Calculations on the reaction Mo(N(CH3)2)4(g) + 2 SiH(CH3)3(g) → Mo(s) + 2 Si(CH3)3(N(CH3)2)(g) + 2 HN(CH3)2(g) with r²SCAN+rVV10//rev-vdW-DF2 (remark: this method missed its lab check, putting depositions too far uphill) yield a reaction energy without zero-point or thermal corrections of -2.51 eV, a Gibbs free energy change at 200 °C for gaseous reactants and products each at 1 bar of -3.08 eV, a Gibbs free energy change at 300 °C for gaseous reactants and products each at 1 bar of -3.24 eV and a Gibbs free energy change at 400 °C for gaseous reactants and products each at 1 bar of -3.39 eV. Calculations on the reaction of gaseous WF6 with 7/6 Si3H8(g) to give solid WSi2, 3/2 SiF4(g) and 14/3 H2(g) with RPBE//rev-vdW-DF2 (remark: this method missed its lab check, putting depositions too far uphill) yield a reaction energy without zero-point or thermal corrections of -5.62 eV, a Gibbs free energy change at 200 °C for gaseous reactants and products each at 1 bar of -7.57 eV, a Gibbs free energy change at 300 °C for gaseous reactants and products each at 1 bar of -7.94 eV and a Gibbs free energy change at 400 °C for gaseous reactants and products each at 1 bar of -8.31 eV. Calculations on the reaction Ti(CH3CH(CH3)O)4(g) + 2 SiH2Cl2(g) → TiSi2(s) + 4 CH3C(CH3)O(g) + 2 H2(g) + 4 HCl(g) with RPBE//rev-vdW-DF2 (remark: this method missed its lab check, putting depositions too far uphill) yield a reaction energy without zero-point or thermal corrections of 7.24 eV, a Gibbs free energy change at 200 °C for gaseous reactants and products each at 1 bar of 1.62 eV, a Gibbs free energy change at 300 °C for gaseous reactants and products each at 1 bar of 0.62 eV and a Gibbs free energy change at 400 °C for gaseous reactants and products each at 1 bar of -0.39 eV. Calculations on the reaction Ni(dmap)2(g) + 1/2 Si2Cl6(g) → NiSi(s) + CH3N(CH3)CH2C(CH3)O(g) + CH3NCH2(g) + 3/2 C2H2(g) + 3 HCl(g) + H2O(g) (dmap: 1-dimethylamino-2-propoxide) with RPBE//rev-vdW-DF2 (remark: this method missed its lab check, putting depositions too far uphill) yield a reaction energy without zero-point or thermal corrections of 4.99 eV, a Gibbs free energy change at 200 °C for gaseous reactants and products each at 1 bar of -0.53 eV, a Gibbs free energy change at 300 °C for gaseous reactants and products each at 1 bar of -1.53 eV and a Gibbs free energy change at 400 °C for gaseous reactants and products each at 1 bar of -2.53 eV.